amorphous InGaZnO_x (In/Ga/Zn molar ratio 1/1/4), O atom (bonded to 2 Ga and 1 Zn; 2.52 Å from the defect) at an O vacancy holding one H (charge +1; as H on metal; the missing O was bonded to 1 In, 1 Ga and 2 Zn; nearest metals Ga at 1.9 Å, Zn at 2.0 Å, In at 2.5 Å, Zn at 2.6 Å and Zn at 3.3 Å) by r²SCAN (remark: such values missed their lab check; a learned potential made the glass) => quadrupole coupling C_Q of ¹⁷O 4.39 MHz, field-gradient asymmetry η 0.22
reduced-density amorphous InGaZnO4 (ρ = 5.24 g cm⁻³), 11 O atoms (those within 4 Å of the defect) at an O vacancy (charge 0; the missing O was bonded to 1 In, 1 Ga and 1 Zn; nearest metals Ga at 1.5 Å, Zn at 1.7 Å, In at 2.3 Å, Zn at 3.0 Å and Zn at 3.2 Å) by r²SCAN (remark: not checked against measurements; a learned potential made the glass; the structure isn't a minimum in HSE06) => mean initial-state O 1s binding-energy shift (relative to the same atoms without the defect) -0.02 eV
gas-phase elimination of atomic fluorine from HCOF⁺ yielding HCO⁺ by ωB97M-V//ωB97X-D3(BJ) (remark: not checked against measurements) => dissociation energy at 0 K 1.16 eV
monoclinic ZrO2 (P21/c), O_i-H_i, charge +1, at a 3-fold site of O, C1 symmetry, local vibrational mode: the highest of 3, mainly a stretch of O-H by HSE06 at r²SCAN's lattice => harmonic wavenumber 3619 cm-1